DFT results

## trigonal AlRhCo (11-20) (space group P3m1, #156), 5.4 Å film
PBEsol results
average nearest-neighbor distance: 2.422 Å
film thickness measured between the outermost atomic centers: 4.290 Å
minimum distance between any two atoms: 2.369 Å

## rhombohedral GaTlSeTe (space group R3m, #160), 2D sheet, 4 layers
PBE+D3(BJ) results
average nearest-neighbor distance: 2.663 Å
thickness between the outermost atoms: 29.91 Å
average layer-to-layer distance: 8.201 Å